First-principles data

[HSE] ordered Hf1.5Ti0.5BiAs (No. 156): cell volume per atom = 21.6 Å³ per atom
[v2-sregTM] FeCo2Ga (No. 225), 6 GPa: N(E) within ~0.2 eV of E_F = 0.233 states/eV per atom, mean Fermi velocity ⟨v_F⟩ = 6.985 10⁵ m/s, electron spin polarization in an energy window around E_F = 76.16 %, largest local magnetic moment (spin contribution) = 2.744 Bohr magnetons
[r²SCAN] WTiSn2Se8 (No. 12), biaxially strained by +1% in the (001) plane: cell volume per atom = 26.1 Å³ per atom
[r²SCAN] La3Au3AsP2H3 (No. 146): second-order elastic constant C13 = 49.92 GPa, second-order elastic constant C33 = 114.2 GPa, second-order elastic constant C44 = 51.76 GPa, Poisson's ratio from the Hill-averaged bulk and shear moduli = 0.268, v_L (polycrystal) = 4.153 km/s, v_t (polycrystal) = 2.340 km/s
[r²SCAN+D3(BJ)] Ag2TeCl6 (No. 148), biaxially strained by +1% in the (11-20) plane: lattice parameter c = 17.22 Å, density = 4.064 g/cm3, avg. NN distance r_NN = 2.580 Å, minimum distance from Cl to its nearest neighbors = 2.558 Å, maximum first-shell Cl–neighbour separation r_max = 2.930 Å, perpendicular strain ε_⊥ along the (11-20) normal = -0.814 %
[GGA-PBEsol] IrNi6Cu5 (Immm): magnetic moment per atom = 0.12 μB per atom
[CAM-B3LYP] Mg2AgGaTe3Se (P1) (remark: doubtful: it includes the strain energy of another functional's geometry): energy difference ΔE with respect to the Cm arrangement having 67% dissimilar-atom pairs = 11.55 meV/atom
[MACE-MPA-0 (machine-learned potential)] Bi2RuFeO6 (No. 12): frequency of the lowest Γ-point optical mode (negative values denote imaginary frequencies) = -189.3 cm^-1